Computed values

Formula, Symmetry, Theory, Result
SrCoSeO6, C2, r2SCAN+U, electron DOS effective mass 5.8 m0; effective conduction band density of states (300 K) 3.5e+20 cm^-3; spacing of the two lowest conduction bands in the spin channel of the CBM 0.79 eV; energy of the opposite-spin conduction band minimum above the CBM 0.32 eV; effective mass of a hole (m*h) 3.6 m0; hole DOS mass mdh 2.1 m0
K4CuAgSb2, C2/m, r2SCAN+rVV10, electron DOS effective mass 0.51 m0; effective conduction band density of states (300 K) 9.2e+18 cm^-3; energy of the next conduction band above the lowest one 0.27 eV; effective mass of a hole (m*h) 2.0 m0; hole DOS mass mdh 1.9 m0; effective valence band density of states (300 K) 6.3e+19 cm^-3
RbIn2NpI6, R3, r2SCAN+rVV10, electron DOS effective mass 17 m0; effective conduction band density of states (300 K) 1.7e+21 cm^-3; spacing of the two lowest conduction bands in the spin channel of the CBM 0.05 eV; energy of the opposite-spin conduction band minimum above the CBM 0.78 eV; effective mass of a hole (m*h) 0.94 m0; hole DOS mass mdh 0.54 m0
Li2CdO2, P-3m1, r2SCAN, electron DOS effective mass 0.42 m0; effective conduction band density of states (300 K) 6.8e+18 cm^-3; energy of the next conduction band above the lowest one 4.44 eV; effective mass of a hole (m*h) 1.4 m0; hole DOS mass mdh 3.8 m0; effective valence band density of states (300 K) 1.9e+20 cm^-3
C8H8Br2CoN4, I4122, r2SCAN+rVV10, electron DOS effective mass 21 m0; effective conduction band density of states (300 K) 2.4e+21 cm^-3; spacing of the two lowest conduction bands in the spin channel of the CBM 0.51 eV; hole DOS mass mdh 21 m0; effective valence band density of states (300 K) 2.5e+21 cm^-3; spacing between the uppermost valence band and the next one of like spin 0.09 eV
AgBiCuF6, C2/c, r2SCAN, electron DOS effective mass 19 m0; effective conduction band density of states (300 K) 2.1e+21 cm^-3; spacing of the two lowest conduction bands in the spin channel of the CBM 1.86 eV; effective mass of a hole (m*h) 6.7 m0; hole DOS mass mdh 7.7 m0; effective valence band density of states (300 K) 5.4e+20 cm^-3
NaIF6, R-3, r2SCAN, electron DOS effective mass 8.4 m0; effective conduction band density of states (300 K) 6.1e+20 cm^-3; energy of the next conduction band above the lowest one 0.11 eV; effective mass of a hole (m*h) 16 m0; hole DOS mass mdh 31 m0; effective valence band density of states (300 K) 4.4e+21 cm^-3
Ba2BiAlS5, Pnma, r2SCAN+rVV10, electron DOS effective mass 1.6 m0; effective conduction band density of states (300 K) 4.9e+19 cm^-3; energy of the next conduction band above the lowest one 0.00 eV; effective mass of a hole (m*h) 3.3 m0; hole DOS mass mdh 5.4 m0; effective valence band density of states (300 K) 3.2e+20 cm^-3
KAlH4, I41/a, r2SCAN, electron DOS effective mass 0.89 m0; effective conduction band density of states (300 K) 2.1e+19 cm^-3; energy of the next conduction band above the lowest one 0.67 eV; effective mass of a hole (m*h) 2.0 m0; hole DOS mass mdh 5.0 m0; effective valence band density of states (300 K) 2.8e+20 cm^-3
Li3Cr2TiO6, P-1, r2SCAN+U, electron DOS effective mass 4.6 m0; effective conduction band density of states (300 K) 2.5e+20 cm^-3; spacing of the two lowest conduction bands in the spin channel of the CBM 0.21 eV; effective mass of a hole (m*h) 5.6 m0; hole DOS mass mdh 10 m0; effective valence band density of states (300 K) 8.5e+20 cm^-3
BaMgSiSe4, P21/m, r2SCAN+rVV10, electron DOS effective mass 0.59 m0; effective conduction band density of states (300 K) 1.1e+19 cm^-3; energy of the next conduction band above the lowest one 0.53 eV; effective mass of a hole (m*h) 0.94 m0; hole DOS mass mdh 1.5 m0; effective valence band density of states (300 K) 4.7e+19 cm^-3
NH4La(C2O4)2, P21/c, r2SCAN+rVV10, electron DOS effective mass 6.3 m0; effective conduction band density of states (300 K) 4e+20 cm^-3; energy of the next conduction band above the lowest one 0.00 eV; effective mass of a hole (m*h) 5.7 m0; hole DOS mass mdh 8.5 m0; effective valence band density of states (300 K) 6.2e+20 cm^-3
C12H34N2Nd2O26P4, P-1, r2SCAN+rVV10, electron DOS effective mass 19 m0; effective conduction band density of states (300 K) 2e+21 cm^-3; energy of the next conduction band above the lowest one 0.04 eV; hole DOS mass mdh 15 m0; effective valence band density of states (300 K) 1.4e+21 cm^-3; energy spacing of the two uppermost valence bands 0.04 eV
Pb2Ni(PO4)2, P21/c, r2SCAN+U, electron DOS effective mass 3.4 m0; effective conduction band density of states (300 K) 1.5e+20 cm^-3; spacing of the two lowest conduction bands in the spin channel of the CBM 0.00 eV; effective mass of a hole (m*h) 12 m0; hole DOS mass mdh 10 m0; effective valence band density of states (300 K) 8e+20 cm^-3
Na2UO2Cl4, C2/m, r2SCAN+rVV10, electron DOS effective mass 40 m0; effective conduction band density of states (300 K) 6.4e+21 cm^-3; energy of the next conduction band above the lowest one 0.13 eV; effective mass of a hole (m*h) 8.4 m0; hole DOS mass mdh 11 m0; effective valence band density of states (300 K) 8.5e+20 cm^-3
KZn2(BO3)Br2, R32, r2SCAN, electron DOS effective mass 0.45 m0; effective conduction band density of states (300 K) 7.5e+18 cm^-3; energy of the next conduction band above the lowest one 2.35 eV; effective mass of a hole (m*h) 2.4 m0; hole DOS mass mdh 5.8 m0; effective valence band density of states (300 K) 3.5e+20 cm^-3
CoNb2O6, P42/mnm, r2SCAN+U, electron DOS effective mass 4.6 m0; effective conduction band density of states (300 K) 2.5e+20 cm^-3; spacing of the two lowest conduction bands in the spin channel of the CBM 0.01 eV; effective mass of a hole (m*h) 5.1 m0; hole DOS mass mdh 6.5 m0; effective valence band density of states (300 K) 4.1e+20 cm^-3
Mg2HgZnSe4, I-42m, r2SCAN+rVV10, electron DOS effective mass 0.16 m0; effective conduction band density of states (300 K) 1.5e+18 cm^-3; energy of the next conduction band above the lowest one 1.89 eV; effective mass of a hole (m*h) 0.91 m0; hole DOS mass mdh 2.1 m0; effective valence band density of states (300 K) 7.6e+19 cm^-3
Y2GeO5, Pnma, r2SCAN, electron DOS effective mass 0.48 m0; effective conduction band density of states (300 K) 8.5e+18 cm^-3; energy of the next conduction band above the lowest one 0.46 eV; effective mass of a hole (m*h) 3.0 m0; hole DOS mass mdh 11 m0; effective valence band density of states (300 K) 9e+20 cm^-3
Li2AlF5, Cmcm, r2SCAN, electron DOS effective mass 0.68 m0; effective conduction band density of states (300 K) 1.4e+19 cm^-3; energy of the next conduction band above the lowest one 1.11 eV; effective mass of a hole (m*h) 6.4 m0; hole DOS mass mdh 8.0 m0; effective valence band density of states (300 K) 5.7e+20 cm^-3
Li2AgRuF8, Cmmm, r2SCAN, electron DOS effective mass 4.2 m0; effective conduction band density of states (300 K) 2.1e+20 cm^-3; spacing of the two lowest conduction bands in the spin channel of the CBM 0.40 eV; effective mass of a hole (m*h) 1.1 m0; hole DOS mass mdh 7.4 m0; effective valence band density of states (300 K) 5e+20 cm^-3
Mg2AsI, R-3m, r2SCAN+rVV10, electron DOS effective mass 0.60 m0; effective conduction band density of states (300 K) 1.2e+19 cm^-3; energy of the next conduction band above the lowest one 1.68 eV; effective mass of a hole (m*h) 0.68 m0; hole DOS mass mdh 2.1 m0; effective valence band density of states (300 K) 7.6e+19 cm^-3
C14H20O8, C2, r2SCAN+rVV10, electron DOS effective mass 14 m0; effective conduction band density of states (300 K) 1.3e+21 cm^-3; energy of the next conduction band above the lowest one 0.10 eV; effective mass of a hole (m*h) 8.1 m0; hole DOS mass mdh 11 m0; effective valence band density of states (300 K) 8.6e+20 cm^-3
BaGeO3, P212121, r2SCAN, electron DOS effective mass 0.43 m0; effective conduction band density of states (300 K) 7.1e+18 cm^-3; energy of the next conduction band above the lowest one 0.91 eV; effective mass of a hole (m*h) 6.1 m0; hole DOS mass mdh 11 m0; effective valence band density of states (300 K) 9.1e+20 cm^-3